MS-B86bl gives Ni2PdSi3 (P4mm) an average DOS within approximately ±0.4 eV of the Fermi level of 0.293 states/eV per atom. r2SCAN+D3(BJ)-ATM predicts that Zn substituting for Hf in 1T-HfS2 (P-3m1) (1 in 9) (remark: doubtful: the moment doesn't fit the electron count, so bands are partly filled on this k-mesh) has a cell spin magnetic moment of 0.917 Bohr magnetons and a highest spin moment of any atom of 0.115 Bohr magnetons. PBEsol gives the (11-20) CdMgS2 surface (R3m) (4.1 Å film) a surface energy of 0.45 J/m². TASK gives the (11-20) SnHgSe surface (P3m1) (8.3 Å film) a calculated minimum direct energy gap of 2.198 eV. HSE06 predicts that the (100) surface of RbCl3 (P-1) (16.5 Å film) has an ionization potential of 7.71 eV. HISS gives AuKI4 (P2_1/c) a calculated minimum direct energy gap of 1.394 eV. PBEsol predicts that the (100) PtNb4 surface (Fmmm) (5.2 Å film) (remark: doubtful) has an average DOS within approximately ±0.2 eV of the Fermi level of 0.968 states/eV per atom. PET-OMAD-S (machine-learned potential) gives WAl2 (Fmmm) an atomic volume of 15.0 Å³/atom. r2SCAN predicts that the (100) surface of BaZn3Ga (I4mm) (4.5 Å film) has an average DOS within approximately ±0.2 eV of the Fermi level of 0.606 states/eV per atom. PBEsol predicts that Sc5Se4S (I4/m) has a formation energy from the elements of -1.75 eV/atom. LDA predicts that the Hf_Cu defect in chalcopyrite CuBSe2 (I-42d) (1 in 8) has a cell spin magnetic moment of 1.074 Bohr magnetons and a highest spin moment of any atom of 0.554 Bohr magnetons. PBEsol predicts that Al5Co4Mn (P4/mmm) has a B_0 of 182 GPa. PET-OMAD-S (machine-learned potential) gives the (11-20) surface of YScPd4Sn2 (R-3m) (4.6 Å film) a surface energy of 1.03 J/m². optPBE-vdW gives the Al_Ge defect (site 9 of 11) in SnGe11 (P1) (1 in 33) (remark: doubtful: it includes the strain energy of another functional's geometry) a ΔE_sub of -0.10 eV. PET-OMAD-S (machine-learned potential) predicts that SnCdPSb (Cc) has a G_Hill of 21.91 GPa, a Young's modulus (Voigt–Reuss–Hill average) of 57.46 GPa and a Poisson's ratio ν_H in the Hill approximation of 0.311. LDA gives the (11-20) RhV2C surface (P6_3/mmc) (5.7 Å film) a calculated energy gap of 0.00 eV. r2SCAN predicts that the Pt_Ni^{0} defect (site 1 of 2) in NiPdPtFe (Amm2) (32-atom cell, from the pure elements) has a defect formation enthalpy ΔH_f of -0.15 eV. r2SCAN+D3(BJ) gives the Na_Bi defect (6-fold site) in laitakarite (Bi4Se3) (1 in 16) a ΔE_sub of -1.49 eV. PBEsol gives LaNi2Pt2Ga6 (Amm2) a B_0 of 136 GPa. r2SCAN predicts that AuCu3ZrLi (R3m) has an average DOS within approximately ±0.4 eV of the Fermi level of 0.522 states/eV per atom. r2SCAN gives the (110) NiTaTi2 surface (P4/mmm) (6.3 Å film) an average DOS within approximately ±0.2 eV of the Fermi level of 1.224 states/eV per atom. PET-MAD-S 1.6 (machine-learned potential) predicts that the (0001) Mo6Ta surface (R-3m) (6.4 Å film) has a surface energy of 3.36 J/m². PET-OMAD-S (machine-learned potential) gives the Se_S defect in Zr3N2S (P6_3/mmc) (1 in 6) a ΔE_sub of 0.88 eV. r2SCAN+D3(BJ) gives InGa2Te2Se (Cm) an average distance d_avg from Te to the 3 nearest atoms of 2.721 angstrom.